First-principles data

Formula  Space group  Case  Theory  Remark  Result
SiCl2OCH3 adsorbed on the (10-12) facet of TaSi2 with Si as the terminating layer  -  -  r2SCAN+rVV10//rev-vdW-DF2  the same calculation in rev-vdW-DF2 missed its lab check  E_f vs. CH4(g), H2O(g), SiH4(g), HCl(g) and H2(g) -2.77 eV
hydroxylated α-cristobalite SiO2(101) (single silanols, 4.9 OH/nm²)  -  N atom (in C4H12N2Si; bonded to 2 C and Si; N-C 1.45 Å, N-Si 1.69 Å) of the adsorbed product of the step O-SiH(NMe2)2* + H → O-SiH(NMe2)(NMeCH2)* + H2 (earlier: SiH(NMe2)3 binds at O-H and loses NMe2 as HNMe2), adsorbed at an areal density of 0.61/nm²  r2SCAN on r2SCAN+rVV10 geometries  the product may have lower forms  ground-state Bader charge of N -1.58 e; QTAIM charge of N in the presence of the core hole, including the hole's charge -1.34 e; core-hole-induced increase in the adsorbate's Bader electron count (overestimates CT) 0.09
an isolated pair of neutral Xe and Os atoms  -  lowest electronic state found, positive if the Os end is positive  scalar-relativistic r2SCAN  -  μ at 1.5 Å separation -0.30 D; μ at 1.6 Å separation -0.35 D; μ at 1.8 Å separation -0.04 D; μ at 2 Å separation -0.61 D; μ at 2.2 Å separation -0.93 D; μ at 2.4 Å separation -3.46 D
amorphous CaMgSi2O6  -  reaction Si-O + H2O → Si-OH + H-O of one molecule with one Si-O bond, at one 1.7 Å bond picked for a low transition state, with the attacked Si bonded to 5 O, and the leaving O to 2 Si at an angle of 126° to the bond  r2SCAN on r2SCAN+rVV10 geometries  not checked against measurements; a learned potential made the glass; other bonds change too; the search is unsure in glasses with a metal  energy of the molecular precursor state relative to the gas-phase molecule plus the empty glass -0.42 eV
a-InZnO (In:Zn = 1:1)  -  In atom (bonded to 6 O; 2.34 Å from the defect) at an O vacancy (charge +2; the missing O was bonded to 4 In; nearest metals In at 2.1 Å, In at 2.3 Å, In at 2.3 Å, In at 2.6 Å and Zn at 3.0 Å)  HSE06 on r2SCAN geometries  such values missed their lab check, which had only other elements; a learned potential made the glass  indium-115 quadrupolar coupling C_Q 186 MHz
free-standing (01-11) film of 6 cation layers cut from hexagonal (P-3m1) La2O3  -  orientation referred to a 3.9 Å × 3.9 Å × 6.1 Å cell, 2×1 periodic cell, after adsorption of 5 HF per 55 Å² on each face  r2SCAN+rVV10  not checked against measurements  specific surface energy (mean of both faces, relative to the crystal and free HF at 0 K) -2.0 J/m²; energy relative to the bulk hexagonal (P-3m1) phase and free HF at 0 K -583.1 meV per cation; E_ads per HF on the clean slab (negative if exothermic) -2.036 eV
Al(111) with 8.2×10¹⁴ H/cm² on its terrace  -  etch step *AlH2 + *H → AlH3(g) (the Al is an adatom, and takes H from the terrace), surface area of 1.10 nm² per cell  r2SCAN+rVV10  -  zero-point contribution to ΔE_rxn to the separated products -0.07 eV
the reaction Al(N(CH3)2)3F* → Al(N(CH3)2)3* + F* on Al/Ir-terminated IrAl(110)  -  -  optB88-vdW//rev-vdW-DF2  this method puts whole depositions too far uphill  reaction energy relative to isolated adsorbed species, without coadsorbate interactions 0.37 eV
amorphous GeO2  -  reaction Ge-O + H2 → Ge-H + H-O of one molecule with one Ge-O bond, at one 1.76 Å bond picked as typical, with the attacked Ge bonded to 4 O, and the leaving O to 2 Ge at an angle of 126° to the bond  transition-state theory on r2SCAN+rVV10  not checked against measurements; a learned potential made the glass; may be several orders of magnitude too high; reducing the cations instead may be far more favourable; no tunnelling or back reaction  log10 of the rate constant in s⁻¹ from the pre-reaction complex at 25 °C -24.6; base-10 logarithm of the per-bond reaction rate in s⁻¹ under equilibrium with the gas phase (p = 1 bar, T = 25 °C) -28.2
Si (elemental silicon)  Fd-3m, cubic  La interstitial at the Lomer dislocation, Burgers vector 1/2⟨110⟩, line along ⟨110⟩, glide plane (001), core structure: 5/7 ring, one defect per 15.4 Å of line  HSE06 on r2SCAN geometries  the same calculation in r2SCAN missed its lab check; the clean core has a lower form, which was corrected for; the crystal between the cell's cores is strongly sheared  defect–dislocation binding energy for q = +1, positive for attraction 3.95 eV; defect–dislocation binding energy for q = 0, positive for attraction 3.91 eV; defect–dislocation binding energy for q = -1, positive for attraction 4.10 eV
polar orthorhombic (Pca21) ZrO2 with Al on 12.5% of the cation sites, Ge on 6.25% of the cation sites and compensating vacancies on 3.12% of the O sites  -  stress-free, one quasi-random Zr26Al4Ge2O62 cell  DFT (LDA)  not checked against measurements; the polar phase is strongly distorted  ε∞ (mean) 5.14
CdTe  F-43m  slip by 1/2[1-10] on (111), in the shuffle set, under 2% tensile biaxial strain in the plane  DFT-r2SCAN  -  magnitude of the slip vector 4.730 Å
amorphous indium gallium zinc oxide with an atomic ratio of In:Ga:Zn = 3:1:2  -  O atom (bonded to 2 In and 1 Ga; 3.05 Å from the defect) at interstitial H (charge -1; as a hydroxyl; nearest metals Ga at 2.4 Å, In at 2.6 Å, In at 2.7 Å, Zn at 3.3 Å and In at 3.6 Å)  DFT-r2SCAN  such values missed their lab check; a learned potential made the glass; it may ionize in a larger cell; metals trap two of the electrons, and in HSE06 such forms are almost never as stable as charge +1  ¹⁷O quadrupole coupling constant (C_Q) 4.51 MHz; EFG asymmetry parameter η 0.21
gaseous Ni(OH)(acac)  -  name: (acetylacetonato)(hydroxo)nickel  ωB97X-D3(BJ)  -  vibrational zero-point energy 3.447 eV
non-crystalline MgSiO3  -  reaction Mg-O + HF → Mg-F + H-O of one molecule with one Mg-O bond, one 1.86 Å bond chosen for a low-energy saddle point, first coordination shell 5 O around the attacked Mg and 1 Si + 1 Mg around the leaving O, whose bond angle is 148°  r2SCAN+rVV10  this method missed its lab check on reaction energies; a learned potential made the glass; the search is unsure in glasses with a metal; the molecule falls apart with no barrier; the attacked bond doesn't fully break  reaction Gibbs energy at 25 °C and 1 bar partial pressure of each gas -0.43 eV; reaction Gibbs energy at 400 °C and 1 bar partial pressure of each gas 0.14 eV; reaction Gibbs energy at 900 °C and 1 bar partial pressure of each gas 0.87 eV
monoclinic zirconium(IV) oxide  P2_1/c, monoclinic  mercury at the zirconium position (Hg_Zr), net magnetization 1 μB (q = -1), 0 μB (q = -2)  HISS  one charge is never the lowest (negative U); this method missed its lab check  double acceptor level (1-/2-) above Ev 1.78 eV; double acceptor level (1-/2-) below Ec 4.35 eV
the gas-phase dissociative electron attachment e⁻ + ZrCp(NH2) → Zr(NH2)⁻ + Cp  -  -  PBE0-D3(BJ)//ωB97X-D3(BJ)  not checked against measurements  thermochemical reaction threshold ΔE(0 K) 4.08 eV
pristine GaAs(110) surface  -  reaction Hf(NMe2)4 → Hf(NMe2)3* + NMe2* (dissociative adsorption), A = 1.35 nm² per surface cell  ωB97M-V//r2SCAN+rVV10  r2SCAN+rVV10 missed its lab check on barriers; the saddle may be that of another motion  ΔE‡ (from the adsorbed state) 1.01 eV; saddle-point energy relative to the separated reactants -1.21 eV; barrier for the reverse reaction 0.10 eV; overall kinetic barrier (largest cumulative energy climb between any state and a later one) 1.01 eV
the aqueous cleavage of the Al-O bond of [C2H8AlO8]⁺ (SMILES O=C1[O][Al+:1](<-[OH2])(<-[OH2])(<-[OH2])(<-[OH2:2])[O]C1=O, between its mapped atoms) by water  -  3 further explicit waters, in pure water, water exchange  DLPNO-CCSD(T)/CBS//B3LYP-D4 plus ωB97M-V/SMD solvation  this method missed its lab check; ωB97M-V's barriers on metals are below measured ones  Gibbs free energy of activation ΔG‡ at 25 °C for the greatest climb from the reactants or any previously reached minimum 37.3 kJ mol⁻¹; lg(k/s⁻¹) per bond from Eyring theory in pure H2O at 25 °C 6.3
pair of bare Ru(0001) and, as its reference, amorphous HfO2 with 6.7 OH/nm²  -  initial uptake of (cyclopentadienyl)tris(dimethylamido)hafnium after the inhibitor N,N-dimethylaniline (100 Pa; a layer with a one-molecule gap in each cell wherever it stays), precursor pressure at the surface 10 Pa  transition-state theory on r2SCAN+rVV10 (no better than guessing on published processes)  this method missed its lab check on sticking probabilities; first steps on ideal surfaces, not a film's selectivity; one patch of a glass that a learned potential made; this approach missed its lab check on selectivity; uptake on Ru(0001) may be too high  orders of magnitude by which uptake on Ru(0001) is faster than on HfO2 at 150 °C 0.0; orders of magnitude by which uptake on Ru(0001) is faster than on HfO2 at 250 °C 0.0; orders of magnitude by which uptake on Ru(0001) is faster than on HfO2 at 350 °C 0.0
amorphous InGaZnO4 (a-InGaZnO4)  -  O atom (bonded to 2 In, 1 Ga and 1 Zn; 3.49 Å from the defect) at interstitial H (charge +1; as a hydroxyl; nearest metals Ga at 2.5 Å, Zn at 2.6 Å, Zn at 2.7 Å, In at 2.7 Å and Zn at 3.1 Å)  DFT-r2SCAN  such values missed their lab check; a learned potential made the glass  ¹⁷O quadrupole coupling constant (C_Q) 4.30 MHz; EFG asymmetry parameter η 0.51
bare Cu(111) slab  -  MoCl5 adsorbed on a full inhibitor layer of pyridine (bound by pyridine → C5H4N* + ½ H2; 4.7 per nm²), A = 1.48 nm² per cell  r2SCAN+rVV10  not checked against measurements; the adsorbed precursor is ionized, so this holds only at about one per cell  non-dissociative adsorption energy (negative if bound) -2.52 eV
Mo2N (dimolybdenum nitride)  I4_1/amd, tetragonal  freestanding 0.75 nm thick membrane with (101) surface orientation, made, 12-atomic-layer slab, Mo-terminated on both sides, unrelaxed spacing of 0.94 Å to the subsurface Mo/N layer, T = 300 K, transport along [010]  PBEsol on rescaled r2SCAN geometries  not checked against measurements  ballistic conductance per unit width G/W 5.02 G₀/nm; conductance per unit cross-section in the ballistic limit 0.522 ×10¹⁵ S/m²; ratio of ballistic conductance per cross-sectional area to that of the bulk 0.547; σ/σ_bulk in the constant relaxation time approximation with τ = τ_bulk 0.387
amorphous In2O3 (a-In2O3)  -  In atom (with a share of the trapped electrons; neighbours O at 2.07, 2.12, 2.17 and 2.50 Å; nearest metal In at 2.89 Å; 1.9 Å from the defect) at an O vacancy holding one H (charge -1; as H on metal; the missing O was bonded to 3 In; nearest metals In at 1.4 Å, In at 1.9 Å, In at 2.3 Å, In at 3.1 Å and In at 3.8 Å)  HSE06 ΔSCF on r2SCAN geometries  not checked against measurements; a learned potential made the glass; metals trap two of the electrons, and in HSE06 such forms are almost never as stable as charge +1; without the cell's charged background, about 0.2 eV higher per unit of positive charge  In 3d core-level binding energy shift relative to the In average in the defect-free film -0.40 eV
reaction MoH2Cp2* → MoH2(cyclo[CCHCHCHCH])(Cp)* + H* on Mo(110) precovered with 11.4 NH per nm²  -  in-plane cell area 1.75 nm²  optB88-vdW//rev-vdW-DF2  the same calculation in rev-vdW-DF2 missed its lab check on clean surfaces' barriers; the layer rearranges into a higher form than its reference, and a lower one may exist; the barrier may be too low, as DFT didn't follow the whole path; it binds differently on the clean surface  transition-state destabilisation relative to the clean surface, both energies referenced to the gas (positive = less stable) 4.13 eV
nitrogen vacancy (V_N) close to the interface between amorphous Al2O3 and amorphous Si3N4  -  mixed Al/Si coordination (2 Al, 2 Si), 0.2 Å inside a-Si3N4 from interface 2  DFT-HSE06  one site in one model; a metastable level; the defect moves or rebonds away from this site; includes a wider rearrangement of the stack; not converged with the cell's size; this method missed its lab check; includes rebonding  ε_vert(+2→+3) − E_VBM(a-Si3N4) -0.13 eV; structural relaxation energy after vertical charging, q = +2 to q = +3 3.15 eV; mass-weighted structural difference between the equilibrium geometries in charge states +3 and +2 16.1 amu^½ Å
gas-phase dissociative electron attachment e⁻ + AsH(iPr) → AsH⁻ + iPr  -  -  B2GP-PLYP-D3(BJ)//ωB97X-D3(BJ)  not checked against measurements  thermochemical reaction threshold ΔE(0 K) 1.29 eV
N vacancy close to the Si(001)/Si4O5N2 interface  -  3.7 Å deep in the a-Si4O5N2 layer measured from interface 2, bonded to 3 Si  DFT-r2SCAN  one site in one model; a metastable level in HSE06; the same calculation in HSE06 missed its lab check  thermodynamic transition level ε(0/-1) relative to the Si valence band maximum 0.65 eV
Zr(OH)5(H2O)⁻ (aq)  -  octahedrally coordinated, singlet spin state  ωB97M-V/SMD//B3LYP-D4 with 12 explicit outer waters  -  mean sum of IAO partial charges on the outer water molecules -0.36 e
SrRu2As2  I4/mmm, tetragonal  after r2SCAN structural relaxation  r2SCAN with spin–orbit coupling + Boltzmann transport with a constant mean free path  the same calculation in r2SCAN missed its lab check; the mean Hall coefficient's sign depends on the scattering that is assumed  ordinary low-field Hall coefficient RH for B ∥ a at 295 K (negative for electrons) 4.78 ×10⁻¹⁰ m³/C; initial slope dρ_H/dB of the ordinary Hall resistivity at 295 K for B ∥ c (negative if electron-like) -6.35 ×10⁻¹⁰ m³/C; ordinary RH at 295 K (low-field limit, directional average, negative if electron-like) 1.07 ×10⁻¹⁰ m³/C
baddeleyite-type hafnium(IV) oxide  -  iridium at the hafnium position (Ir_Hf), net magnetization 0 μB (q = +1), 1 μB (q = 0)  HISS  the spin is unsure; a lower electronic state was found; the host also self-traps holes; such values missed their lab check  vertical emission energy for radiative hole capture at charge state 0 0.42 eV; vertical hole photoionization energy of the defect in charge state +1 3.57 eV
GaMe3 adsorbed on 4H-SiC(0001), with one H on each top Si atom  -  undissociated, 1.02 molecules/nm²  HSE06-D3//r2SCAN+rVV10  not checked against measurements  E_slab+ads − E_slab − E_ads,free -0.50 eV